Computed values

Task: estimate the r2SCAN meta-GGA result for the (10-11) surface of CrMgO3 (R-3) (slab thickness = 8.2 Å).
Answer: magnetic moment 0.40 μB/atom